With MS2, we obtain for C1 Si2 Sn7 (R3m, #160) (remark: doubtful: it includes the strain energy of another functional's geometry) a formation enthalpy of 0.59 eV per atom. With PBEsol, we obtain for Sc4S3 (Cmmm) a formation enthalpy of -1.76 eV per atom. With rMS-RPBEl, we obtain for Ca1 Pt1 Sb2 (P4/nmm, #129) (remark: doubtful: it includes the strain energy of another functional's geometry) a formation enthalpy of -0.66 eV per atom. Calculations on Fe4 Mn1 Ni4 Pt3 (Pmmm, #47) with MACE-MPA-0 (machine-learned potential) yield a formation enthalpy of -0.16 eV per atom. With r2SCAN, we obtain for Lu1 O6 Sb1 Sr2 (C2/m, #12) a formation enthalpy of -3.00 eV per atom. Calculations on Al4 Ge1 Sb2 Se1 (I-42m, #121) with TPSS (remark: doubtful: it includes the strain energy of another functional's geometry) yield a formation enthalpy of -0.21 eV per atom. Calculations on K2 O6 Ru1 Sc1 (Fm-3m, #225) with LDA yield a formation enthalpy of -2.17 eV per atom. Calculations on Au4 Ca5 Cd1 (P4/mmm, #123) with OFR2 (remark: doubtful: it includes the strain energy of another functional's geometry) yield a formation enthalpy of -0.66 eV per atom. Calculations on Pb4 S5 Zn1 (R-3m, #166) with PBEsol yield a formation enthalpy of -0.51 eV per atom. With LDA, we obtain for Ba3FeSb2O6 (P-3m1) (remark: doubtful: it includes the strain energy of another functional's geometry) a formation enthalpy of -2.14 eV per atom. Calculations on Ba1 O4 Pb3 (Cmmm, #65) with PBEsol yield a formation enthalpy of -1.38 eV per atom. With r2SCAN, we obtain for Cl8 Cs2 K1 Pb2 (P-1, #2) a formation enthalpy of -1.63 eV per atom. Calculations on Au5 W1 (P-62m, #189) with RPA@r²SCAN yield a formation enthalpy of 0.32 eV per atom. With HSE06, we obtain for Nb2 S2 Se1 Te1 (Pm, #6) (remark: doubtful: it includes the strain energy of another functional's geometry) a formation enthalpy of -0.97 eV per atom. Calculations on Al5 Co2 Ir2 Ni1 (P1, #1) (P1 order) with HSE06 (remark: doubtful: it includes the strain energy of another functional's geometry) yield a formation enthalpy of -0.77 eV per atom. Calculations on O2 Rb5 Rh1 Te1 (P4/mmm, #123) with SevenNet-l3i5+D3(BJ) (machine-learned potential) yield a formation enthalpy of -0.97 eV per atom. Calculations on Nb1 Se8 Ta2 W1 (Pmm2, #25) with r²SCAN+rVV10 yield a formation enthalpy of -0.85 eV per atom. Calculations on Ac1 Ag1 O6 Te1 (P312, #149) with MACE-MPA-0 (machine-learned potential) yield a formation enthalpy of -1.62 eV per atom. Calculations on La2 Nb2 O9 Sr1 (I4/mmm, #139) with MACE-MPA-0 (machine-learned potential) yield a formation enthalpy of -3.18 eV per atom. With PET-MAD-S 1.6 (machine-learned potential), we obtain for Ag1 Hg2 In1 Se4 (Ama2, #40) a formation enthalpy of -0.38 eV per atom. With rVV10, we obtain for C10H4Br2N4S4 (P21/c) a formation enthalpy of 0.11 eV per atom. Calculations on Nb2 Re1 S4 Se2 (P3m1, #156) with rVV10 yield a formation enthalpy of -0.80 eV per atom. With SevenNet-l3i5 (machine-learned potential), we obtain for Co3 Fe1 Ni6 Ru4 (Pm, #6) a formation enthalpy of 0.09 eV per atom. With PBEsol, we obtain for AgHgAl2O4 (P-6m2) a formation enthalpy of -1.96 eV per atom. With PBEsol, we obtain for Cd1 Cu3 O4 (Pm-3n, #223) a formation enthalpy of -0.72 eV per atom. Calculations on La5Ga3 (P63/mcm) with PET-OMAD-S (machine-learned potential) yield a formation enthalpy of -0.44 eV per atom. With HSE06, we obtain for Co1 Cu3 Sn4 (P-3m1, #164) a formation enthalpy of 0.06 eV per atom. With HSE06, we obtain for Ni3AuC (Pm-3m) (remark: doubtful: it includes the strain energy of another functional's geometry) a formation enthalpy of 0.15 eV per atom. Calculations on Nb17 O47 (P2/m, #10) with MS-B86bl (remark: doubtful: it includes the strain energy of another functional's geometry) yield a formation enthalpy of -2.22 eV per atom. With r2SCAN, we obtain for HfPt2P2 (P-3m1) a formation enthalpy of -0.80 eV per atom. Calculations on Ca1 O2 Sn1 (Pmmn, #59) with r²SCAN+rVV10 yield a formation enthalpy of -2.26 eV per atom. With RPA@r²SCAN, we obtain for Au1 Ga1 Nb1 (P-6m2, #187) (remark: doubtful: it includes the strain energy of another functional's geometry) a formation enthalpy of -0.23 eV per atom.